DFT results

GaSb (gallium antimonide), H substitutional on Sb (H$_{\mathrm{Sb}}$), neutral, H relaxed off the site, like an interstitial beside a vacancy, 1e20 defects/cm³ | r2SCAN + T-matrix and Boltzmann transport (remark: this method missed its lab check; rough, as an atom is too loosely held to be harmonic) | average phonon-defect scattering rate at 0.5 THz due to force-constant changes only: 1.8 ns⁻¹ | average phonon-defect scattering rate at 1 THz due to force-constant changes only: 52 ns⁻¹ | average phonon-defect scattering rate at 1.5 THz due to force-constant changes only: 85 ns⁻¹ | average phonon-defect scattering rate at 2 THz due to force-constant changes only: 100 ns⁻¹ | average phonon-defect scattering rate at 3 THz due to force-constant changes only: 170 ns⁻¹
beta-N$_{4}$Si$_{3}$ in P6$_{3}$/m, Zn interstitial (Zn$_{\mathrm{i}}$), neutral, 1e20 defects/cm³ | PBEsol (partly with r2SCAN force constants) + T-matrix and Boltzmann transport (remark: the same calculation in r2SCAN missed its lab check; this method makes the pure crystal's conductivity far too high; rough, as an atom is too loosely held to be harmonic) | average phonon-defect scattering rate at 2 THz due to force-constant changes only: 1.0 ns⁻¹ | average phonon-defect scattering rate at 3 THz due to force-constant changes only: 17 ns⁻¹ | average phonon-defect scattering rate at 4 THz due to force-constant changes only: 13 ns⁻¹ | average phonon-defect scattering rate at 6 THz due to force-constant changes only: 50 ns⁻¹ | average phonon-defect scattering rate at 8 THz due to force-constant changes only: 100 ns⁻¹ | average phonon-defect scattering rate at 12 THz due to force-constant changes only: 120 ns⁻¹
InAs (indium arsenide), Zn interstitial (Zn$_{\mathrm{i}}$), charge +2, no free-carrier scattering, 1e20 defects/cm³ | HSE06 (partly with r2SCAN force constants) + T-matrix and Boltzmann transport (remark: the same calculation in r2SCAN missed its lab check on dopants that give free carriers; the defect's scattering is probably a little low) | average phonon-defect scattering rate at 0.5 THz due to force-constant changes only: 0.020 ns⁻¹ | average phonon-defect scattering rate at 1 THz due to force-constant changes only: 1.4 ns⁻¹ | average phonon-defect scattering rate at 1.5 THz due to force-constant changes only: 50 ns⁻¹ | average phonon-defect scattering rate at 2 THz due to force-constant changes only: 42 ns⁻¹
AlSb (aluminum antimonide), Fe interstitial (Fe$_{\mathrm{i}}$), neutral, 2 unpaired electrons, 1e20 defects/cm³ | PBEsol (partly with r2SCAN force constants) + T-matrix and Boltzmann transport (remark: the same calculation in r2SCAN missed its lab check; leaves out scattering by the defect's spin or reorientation) | average phonon-defect scattering rate at 0.5 THz due to force-constant changes only: 0.057 ns⁻¹ | average phonon-defect scattering rate at 1 THz due to force-constant changes only: 1.5 ns⁻¹ | average phonon-defect scattering rate at 1.5 THz due to force-constant changes only: 29 ns⁻¹ | average phonon-defect scattering rate at 2 THz due to force-constant changes only: 32 ns⁻¹ | average phonon-defect scattering rate at 3 THz due to force-constant changes only: 15 ns⁻¹
zinc-blende Ge$_{0.5}$Si$_{0.5}$ in F$\bar{4}$3m, Ir substitutional on Si (Ir$_{\mathrm{Si}}$), ordered model, charge +1, no free-carrier scattering, 1e20 defects/cm³ | r2SCAN + T-matrix and Boltzmann transport (remark: this method missed its lab check on dopants that give free carriers; the real, disordered material conducts heat much less well) | average phonon-defect scattering rate at 0.5 THz due to force-constant changes only: 0.0069 ns⁻¹ | average phonon-defect scattering rate at 1 THz due to force-constant changes only: 0.10 ns⁻¹ | average phonon-defect scattering rate at 1.5 THz due to force-constant changes only: 0.49 ns⁻¹ | average phonon-defect scattering rate at 2 THz due to force-constant changes only: 1.5 ns⁻¹ | average phonon-defect scattering rate at 3 THz due to force-constant changes only: 21 ns⁻¹ | average phonon-defect scattering rate at 4 THz due to force-constant changes only: 39 ns⁻¹
monoclinic O$_{2}$Zr in P2$_{1}$/c, Ni interstitial (Ni$_{\mathrm{i}}$), charge +2, no free-carrier scattering, 1e20 defects/cm³ | HSE06 (partly with r2SCAN force constants) + T-matrix and Boltzmann transport (remark: the same calculation in r2SCAN missed its lab check on dopants that give free carriers; the defect's scattering is probably a little low; the host's anharmonic force constants fit less well than usual) | average phonon-defect scattering rate at 1.5 THz due to force-constant changes only: 2.5 ns⁻¹ | average phonon-defect scattering rate at 2 THz due to force-constant changes only: 5.8 ns⁻¹ | average phonon-defect scattering rate at 3 THz due to force-constant changes only: 23 ns⁻¹ | average phonon-defect scattering rate at 4 THz due to force-constant changes only: 76 ns⁻¹ | average phonon-defect scattering rate at 6 THz due to force-constant changes only: 120 ns⁻¹ | average phonon-defect scattering rate at 8 THz due to force-constant changes only: 150 ns⁻¹
MgO (magnesium oxide), Zr substitutional on Mg (Zr$_{\mathrm{Mg}}$), charge +1, 1 unpaired electron, no free-carrier scattering, 1e20 defects/cm³ | r2SCAN + T-matrix and Boltzmann transport (remark: this method missed its lab check on dopants that give free carriers; the defect's scattering is probably a little low; leaves out scattering by the defect's spin or reorientation) | average phonon-defect scattering rate at 2 THz due to force-constant changes only: 0.44 ns⁻¹ | average phonon-defect scattering rate at 3 THz due to force-constant changes only: 2.2 ns⁻¹ | average phonon-defect scattering rate at 4 THz due to force-constant changes only: 6.8 ns⁻¹ | average phonon-defect scattering rate at 6 THz due to force-constant changes only: 25 ns⁻¹ | average phonon-defect scattering rate at 8 THz due to force-constant changes only: 71 ns⁻¹ | average phonon-defect scattering rate at 12 THz due to force-constant changes only: 170 ns⁻¹
ZnTe (zinc telluride), F substitutional on Te (F$_{\mathrm{Te}}$), charge +1, F relaxed off the site, no free-carrier scattering, 1e20 defects/cm³ | HSE06 (partly with r2SCAN force constants) + T-matrix and Boltzmann transport (remark: the same calculation in r2SCAN missed its lab check on dopants that give free carriers; the defect's scattering is probably a little low) | average phonon-defect scattering rate at 0.5 THz due to force-constant changes only: 0.89 ns⁻¹ | average phonon-defect scattering rate at 1 THz due to force-constant changes only: 69 ns⁻¹ | average phonon-defect scattering rate at 1.5 THz due to force-constant changes only: 70 ns⁻¹ | average phonon-defect scattering rate at 2 THz due to force-constant changes only: 72 ns⁻¹